Simulation summary

We ran r2SCAN on AcMg6Zn4 [P-6m2] and found that its D_calc is 4.55 g/cm³, its energy relative to the most stable decomposition products is -5 meV/atom, its cohesive energy of the solid is 1.97 eV/atom and its total density of states (TDOS) at EF is 0.27 per eV per atom.
When the (201) Dy2MgSi2 surface [P4/mbm] is calculated with r2SCAN, the work function φ is 3.73 eV.
We ran HSEsol on Be8Si8Sb15Te [C2] and found that its total magnetic moment per atom is 0.00 μB/atom.
We ran the study of a defect (r2SCAN, against HSE06's band edges, with one trapped carrier's self-interaction removed) on Na on Sn's site in Al4SnO7 [Pmn21] and found that its defect formation energy (DFE) with EF at the center of the band gap, under defect-favoring growth conditions is 0.51 eV.
We ran HSE06 on TaSb3O7 [C2221] and found that its average volume per atom is 15.0 Å³ per atom.
When LiNiMnO4 [Imma] is calculated with r2SCAN+U, the D_calc is 4.57 g/cm³ and the energy relative to the most stable decomposition products is 10 meV/atom.
We ran r2SCAN on ThCr2Si2-type PrCo2P2 and found that its G is 66 GPa and its Young's modulus is 167 GPa.
When CuSe6Br2 [P-1] is calculated with r2SCAN, the G is 9 GPa and the Young's modulus is 21 GPa.
We ran r2SCAN+rVV10 on Ra3Lu4O9 [R-3] and found that its G is 62 GPa and its Young's modulus is 159 GPa.
We ran RPBE on the (130) surface of Hf4BN2 [Cmcm] and found that its ΔE_N (RPBE) is -2.94 eV.
When the (010) surface of Cs2NiAs2 [Cmcm] (no spin) is calculated with r2SCAN, the ionisation energy is 1.35 eV.
We ran r2SCAN on CdSnP2 chalcopyrite and found that its D_calc is 4.77 g/cm³, its energy relative to the most stable decomposition products is -26 meV/atom and its cohesive energy of the solid is 2.95 eV/atom. As measured, it has a density of 4.86 g/cm³ (chalcopyrite, from lattice constants).